Compound  Symmetry  System  Method  Remark  Result
ScInN2  Pmmn  -  r2SCAN  doubtful  effective mass of electrons 0.73 mₑ
Pt<sub>3</sub>SSe<sub>2</sub>Te<sub>3</sub>  P3m1  under uniaxial strain of +3% in the [1-100] direction  HSE06+D3(BJ)  -  calculated band gap 0.0 eV
ScGa<sub>4</sub>AlSb<sub>6</sub>  P3m1  -  r2SCAN+rVV10+SOC  -  hole conductivity effective mass (directional harmonic mean) 0.135 mₑ
SnPb<sub>7</sub>Si<sub>4</sub>  P1  -  N12-SX  -  calculated band gap 0.0 eV